DFT results

compound & symmetry & case & theory & remark & result \\
\hline
Ag₃Au & Fm3̄m, cubic & - & PET-OMAD-S (machine-learned potential) & - & elastic constant C11 114.8 GPa; elastic constant C12 128.2 GPa; elastic constant C44 66.48 GPa \\
cubic Li₃Sb & - & -0.5% uniaxial strain along [111] & DFT-LDA & - & energy relative to the unstrained cell 0.180 meV/atom; uniaxial stress, positive in tension -0.557 GPa \\
fcc Ca & Fm-3m & +2% biaxial strain in the (111) plane & DFT (r2SCAN) & doubtful & Drude plasma energy (mean over directions) 4.738 eV; Drude plasma energy (in the basal plane) 4.644 eV \\
InAlNSb & R3m, rhombohedral & on the lattice of InGaNSb & DFT (PBEsol) & doubtful & mean Fermi velocity 4.154 10⁵ m/s; resistivity times mean free path, ρλ (along c) 57.26 10⁻¹⁶ Ω m² \\